Simulation summary

Q: What does r2SCAN meta-GGA give for Sr3Pt on top of amorphous HfSiO4 (remark: a learned potential made the glass; this method failed a lab check: effective work function on HfO₂)?
A: The effective workfunction Φ_eff is 3.64 eV.

Task: estimate the r2SCAN meta-GGA result for Os on top of amorphous ZrO2 (remark: a learned potential made the glass; this method failed a lab check: effective work function on HfO₂).
Answer: effective workfunction Φ_eff 4.46 eV

Task: estimate the r2SCAN meta-GGA result for Pt3Tl on top of amorphous SiO2 (remark: a learned potential made the glass).
Answer: effective workfunction Φ_eff 4.26 eV, vacuum WF of the gate electrode with the dielectric removed 4.26 eV and unrelaxed interfacial separation energy per unit area 0.151 J/m2

Q: What does r2SCAN meta-GGA give for HfIr on amorphous HfSiO4 (remark: a learned potential made the glass; this method failed a lab check: effective work function on HfO₂)?
A: The effective workfunction Φ_eff is 4.25 eV.

Task: estimate the r2SCAN meta-GGA result for HfRe on top of amorphous HfO2 (remark: a learned potential made the glass; this method failed a lab check: effective work function on HfO₂).
Answer: effective workfunction Φ_eff 3.56 eV

Q: What does r2SCAN meta-GGA give for Ir3Au on top of amorphous HfSiO4 (remark: a learned potential made the glass; this method failed a lab check: effective work function on HfO₂)?
A: The effective workfunction Φ_eff is 4.98 eV.

Q: What does r2SCAN meta-GGA give for AuTi on top of amorphous Al2O3 (remark: a learned potential made the glass; this method failed a lab check: effective work function on HfO₂)?
A: The effective workfunction Φ_eff is 4.05 eV.

Q: What does r2SCAN meta-GGA give for AlTi on amorphous HfSiO4 (remark: a learned potential made the glass; this method failed a lab check: effective work function on HfO₂)?
A: The effective workfunction Φ_eff is 3.98 eV.

Task: estimate the r2SCAN meta-GGA result for PtRe on amorphous SiO2 (remark: a learned potential made the glass).
Answer: effective workfunction Φ_eff 4.65 eV, vacuum WF of the gate electrode with the dielectric removed 4.95 eV and unrelaxed interfacial separation energy per unit area 0.497 J/m2

Q: What does r2SCAN meta-GGA give for Pt3Ni on top of amorphous ZrO2 (remark: a learned potential made the glass; this method failed a lab check: effective work function on HfO₂)?
A: The effective workfunction Φ_eff is 4.97 eV.

Task: estimate the r2SCAN meta-GGA result for MgY on top of amorphous HfSiO4 (remark: a learned potential made the glass; this method failed a lab check: effective work function on HfO₂).
Answer: effective workfunction Φ_eff 3.61 eV

Q: What does r2SCAN meta-GGA give for TiZr on top of amorphous Al2O3 (remark: a learned potential made the glass; this method failed a lab check: effective work function on HfO₂)?
A: The effective workfunction Φ_eff is 3.71 eV.

Task: estimate the r2SCAN meta-GGA result for HfRh on top of amorphous Al2O3 (remark: a learned potential made the glass; this method failed a lab check: effective work function on HfO₂).
Answer: effective workfunction Φ_eff 3.95 eV

Task: estimate the r2SCAN meta-GGA result for AlBe on top of amorphous ZrO2 (remark: a learned potential made the glass; this method failed a lab check: effective work function on HfO₂).
Answer: effective workfunction Φ_eff 3.64 eV

Task: estimate the r2SCAN meta-GGA result for Mg3Al on top of amorphous HfO2 (remark: a learned potential made the glass; this method failed a lab check: effective work function on HfO₂).
Answer: effective workfunction Φ_eff 3.31 eV

Q: What does r2SCAN meta-GGA give for Pb on top of amorphous SiO2 (remark: a learned potential made the glass)?
A: The effective workfunction Φ_eff is 3.82 eV, the vacuum WF of the gate electrode with the dielectric removed is 3.86 eV and the unrelaxed interfacial separation energy per unit area is 0.042 J/m2.

Q: What does r2SCAN meta-GGA give for Pt3Bi on top of amorphous HfSiO4 (remark: a learned potential made the glass; this method failed a lab check: effective work function on HfO₂)?
A: The effective workfunction Φ_eff is 4.99 eV.

Q: What does r2SCAN meta-GGA give for AgRu on top of amorphous HfO2 (remark: a learned potential made the glass; this method failed a lab check: effective work function on HfO₂)?
A: The effective workfunction Φ_eff is 4.05 eV.

Task: estimate the r2SCAN meta-GGA result for Au3Ti on top of amorphous HfO2 (remark: a learned potential made the glass; this method failed a lab check: effective work function on HfO₂).
Answer: effective workfunction Φ_eff 3.98 eV

Task: estimate the r2SCAN meta-GGA result for Pt on top of amorphous Al2O3 (remark: a learned potential made the glass; this method failed a lab check: effective work function on HfO₂).
Answer: effective workfunction Φ_eff 5.49 eV

Q: What does r2SCAN meta-GGA give for CaLa on top of amorphous SiO2 (remark: a learned potential made the glass)?
A: The effective workfunction Φ_eff is 3.12 eV and the vacuum WF of the gate electrode with the dielectric removed is 2.70 eV.

Q: What does r2SCAN meta-GGA give for Pt3Hf on amorphous ZrO2 (remark: a learned potential made the glass; this method failed a lab check: effective work function on HfO₂)?
A: The effective workfunction Φ_eff is 4.64 eV.

Q: What does r2SCAN meta-GGA give for Pt3La on top of amorphous ZrO2 (remark: a learned potential made the glass; this method failed a lab check: effective work function on HfO₂)?
A: The effective workfunction Φ_eff is 4.23 eV.

Task: estimate the r2SCAN meta-GGA result for Au3Pt on top of amorphous SiO2 (remark: a learned potential made the glass).
Answer: effective workfunction Φ_eff 4.94 eV, vacuum WF of the gate electrode with the dielectric removed 5.29 eV and unrelaxed interfacial separation energy per unit area 0.131 J/m2